Simulation summary

According to HSE06, Ba2Hg3Ga in #25 (using the Ba2Ag3Ga cell parameters) has a computed electronic band gap of 0.00 eV.
According to PBEsol, Ba4Te3S in Pm-3m has a computed electronic band gap of 1.54 eV.